Computed values

r²SCAN+rVV10 gives H2 on chlorinated monoclinic HfO2(-111) with 2.3 singly coordinated (terminal) and 6.9 bridging Cl per nm² (molecular adsorption, coverage 0.76 nm⁻²) a total Bader charge summed over the adsorbate atoms, net of nuclear charge of 0.00 e and a ΔE_vac on adsorption of -0.01 eV.

PBE0-D3(BJ)//ωB97X-D3(BJ) gives the gas-phase dissociative ionization e⁻ + BEt3 → BEt2 + C2H5⁺ + 2 e⁻ (remark: not checked against measurements) a thermodynamic energy threshold E_thr at 0 K of 12.25 eV.

rev-vdW-DF2//r²SCAN+rVV10 gives the reaction Ru(EtCp)2 → C14H17Ru* + H* (by C-H scission; Ru(EtCp)2 = bis(ethylcyclopentadienyl)ruthenium) at a full inhibitor layer of (dimethylamino)trimethylsilane (bound by SiMe3(NMe2) → SiC5H14N* + ½ H2; 2.0 per nm²), less one molecule per cell, on pristine Mo(110) (surface cell area 1.54 nm²) (remark: not checked against measurements; an unconfirmed saddle) an apparent barrier (transition state vs. separated reactants) of -2.20 eV, an Ea from the adsorbed state of 0.27 eV and a TS energy on the inhibited surface relative to that on the uninhibited surface, each at its best site of 0.49 eV.

ωB97M-V//ωB97X-D3(BJ) predicts that gaseous C2H2N3 (SMILES C1=NC=N[N]1) (remark: not checked against measurements; a ground state's spin is unsure) has an IE_ad of 10.23 eV.